DFT results

Calculations on Zr3Hf3Ge2Si [P-62m] with HSE yield a formation energy from the elements of -0.82 eV per atom.
With r²SCAN, we obtain for Ca4SSe3 [No. 123] a formation energy from the elements of -2.35 eV per atom.
With SevenNet-0 (machine-learned potential), we obtain for ScCu4In [No. 216] a formation energy from the elements of -0.27 eV per atom.
With r2SCAN+SOC, we obtain for BaSrRhGe [No. 160] a formation energy from the elements of -0.57 eV per atom.
With GGA-PBEsol, we obtain for Mg3La3Cu2AuZn3 [Imm2] a formation energy from the elements of -0.31 eV per atom.
Calculations on In4As3Sb [R3m] with optPBE-vdW yield a formation energy from the elements of -0.17 eV per atom.
With PET-OMAD-S (machine-learned potential), we obtain for In4Sn2SeS [I-4] a formation energy from the elements of -0.19 eV per atom.
Calculations on NaCuAsO4 [I-4] with HSE yield a formation energy from the elements of -1.32 eV per atom.
Calculations on CaZn3Se4 [No. 160] with r²SCAN yield a formation energy from the elements of -1.07 eV per atom.
Calculations on Cd2Hg3ZnS6 [No. 8] with GAM yield a formation energy from the elements of -0.27 eV per atom.
With r2SCAN+SOC, we obtain for Cu4TiTe4 [No. 121] a formation energy from the elements of -0.35 eV per atom.
With BEEF-vdW, we obtain for Sc2PbS4 [R-3m] a formation energy from the elements of -0.77 eV per atom.